Calculated properties

formula, space group, system, theory, remark, result
rhombohedral In2BiTe, "R-3m, rhombohedral", -, DFT (r2SCAN), -, bulk modulus 47 GPa
GaAlN2, P3m1, -, "derived from r2SCAN, and from the RPA on the lowest face (on RPBE's orbitals, with r2SCAN's relaxation)", -, Griffith toughness by the RPA 1.154 MPa √m
ZrTa2N, P4/nmm, dilute Ga solute, DFT (r2SCAN), -, heat of solution of Ga on Ta's site -0.07 eV; heat of solution of Ga on Ta's site at saturation 0.85 eV; change of volume by one atom of Ga on Ta's site -3.0 Å³
Sc6Co5Ru, Immm, -, DFT (r2SCAN), -, energy of formation -0.34 eV per atom
pyrite-type MgTe2(100), -, -, DFT (r2SCAN), -, semilocal electron affinity 3.85 eV; semilocal ionisation energy 5.29 eV
hexagonal BaZnOTe, "P6_3mc, hexagonal", -, DFT (r2SCAN), -, density 5.55 g/cm³; energy above competing phases 36 meV/atom; cohesive energy 4.00 eV/atom
cubic Ti6AlSb(221), "Pm-3, cubic", -, DFT-PBEsol, -, work function 3.84 eV
tetragonal Ti2Mo(001), "I4/mmm, tetragonal", -, RPBE, -, adsorption energy of H by RPBE -0.66 eV; adsorption energy of OH by RPBE -1.515 eV; adsorption energy of H less that of OH by RPBE 0.85 eV
tetragonal MgGeAs2, "I-42d, tetragonal", -, a search for surface states (r2SCAN+rVV10), may differ on a face or cut of like energy, computed reach of empty surface states into the gap 0.40 eV; computed reach of filled surface states into the gap 0.00 eV; computed part of the gap that surface states fill 0.40 eV
monoclinic Li4Ni2Fe5O12, "P2_1, monoclinic", -, r2SCAN+U, -, energy of formation -1.72 eV per atom
tetragonal Sc3Ga2Ge3(310), "I4cm, tetragonal", -, DFT (r2SCAN), -, work function 4.21 eV
MnFe3Al4, I4/mmm, -, "r2SCAN, from the Fermi surface", -, mean plasma frequency 3.34 eV
orthorhombic Sb2O2S, "Pnnm, orthorhombic", -, "r2SCAN, harmonic", -, "lowest optical phonon at Γ (negative if imaginary) by r2SCAN -123 cm⁻¹; highest phonon at Γ without the LO shift by r2SCAN 634 cm⁻¹; lowest phonon among the waves that double the cell (negative if imaginary) by r2SCAN -118 cm⁻¹; most imaginary phonon (negative, or 0 if there is none) by r2SCAN -123 cm⁻¹; top of the phonon spectrum by r2SCAN 634 cm⁻¹"
triclinic Zr15N16(-113), "P-1, triclinic", -, DFT (r2SCAN), -, surface energy 1.54 J/m²
orthorhombic Y8Si11, "Imm2, orthorhombic", -, DFT (r2SCAN), -, computed band gap 0.00 eV
SrNiHf7O16, P1, -, DFT (r2SCAN), -, energy of formation -3.48 eV per atom
orthorhombic Na2SnBi, "Pbcm, orthorhombic", element: Bi, DFT (r2SCAN), -, mean screening shift of Bi 4f7/2 -0.19 eV
tetragonal BaMnPF, "P4/nmm, tetragonal", -, r2SCAN+rVV10, -, density 4.95 g/cm³; energy above competing phases -19 meV/atom; cohesive energy 4.79 eV/atom
VNiGe, Pnma, (210) surface, RPBE, -, adsorption energy of H by RPBE -0.66 eV; adsorption energy of CO by RPBE -1.478 eV; adsorption energy of H less that of CO by RPBE 0.82 eV
trigonal Sc9Al3O2, "P-3m1, trigonal", -, DFT (r2SCAN), -, net moment 0.26 μB per atom
orthorhombic MgTa2N4, "Cmcm, orthorhombic", interstitial Zn, a hydrogen-like model (on r2SCAN's band mass), a hydrogen-like estimate, "defect's donor level, below the conduction-band bottom 0.00 eV; defect's deepest level, from the nearer band edge 0.00 eV"
monazite LaCrO4, -, -, r2SCAN+rVV10, -, largest atomic moment 0.75 μB; magnetisation 0.14 T; lead of parallel spins over the best other order 2 meV per magnetic atom
tetragonal Zr4O5N2(110), "I4cm, tetragonal", -, DFT (r2SCAN), -, surface energy 1.61 J/m²
hexagonal ordered K0.5Na0.5S, "P-62m, hexagonal", -, DD-r2SCANH, -, computed band gap 3.60 eV